Task: estimate the MACE-MPA-0 (machine-learned potential) result for Hf4Zr2C3N3 [C2/m].
Answer: bulk modulus 258 GPa

Task: estimate the PBE result for Mn3Ir(0001) surface [P6_3/mmc] (thickness t = 8.0 Å) (remark: doubtful).
Answer: density of states within about 0.2 eV of the Fermi level 1.226 states/eV per atom

Q: What does r2SCAN+rVV10 give for Pb2SnSe3(100) surface [I4/mmm] (thickness t = 4.3 Å)?
A: The electron affinity is 3.36 eV.

Q: What does MACE-MPA-0 (machine-learned potential) give for the (100) surface of SrAuSi3 [I4mm] (4.4 Å film)?
A: The surface energy is 0.63 J/m².

Task: estimate the revPBE result for the (111) face of potassium hexachloromolybdate(IV) [Fm-3m] (thickness t = 11.2 Å).
Answer: density of states within about 0.2 eV of the Fermi level 0.625 states/eV per atom, spin polarisation near the Fermi level 100 % and largest spin moment on one atom 1.683 μB

Task: estimate the HSE06 result for a nanosheet of InSbTe3 (remark: doubtful).
Answer: electron affinity 4.41 eV

Task: estimate the revTPSS result for the (001) surface of rutile GeO2 [P42/mnm] (5.8 Å film) (remark: doubtful: it includes the strain energy of another functional's geometry).
Answer: surface energy 1.26 J/m²

Q: What does vdW-DF-C09 give for TaNbO5(010) surface [Cm] (thickness t = 7.7 Å)?
A: The electron affinity is 4.03 eV.

Q: What does HSE06@PBE give for ordered Mg0.5Zn0.5SnO3 [R3]?
A: The theoretical band gap is 3.51 eV.

Task: estimate the HSE06@PBE result for a nanosheet of Hg3AsSe3SI [P6_3mc] (thickness of 2 layers) (remark: doubtful).
Answer: ionization potential 5.78 eV

Task: estimate the PET-OMat-S (machine-learned potential) result for Ti2CrSi6 [C222].
Answer: volume 13.3 Å³ per atom

Q: What does HSEsol give for a sheet of BiSbSe3 [R3m] (3 layers) (remark: doubtful)?
A: The electron affinity is 5.07 eV.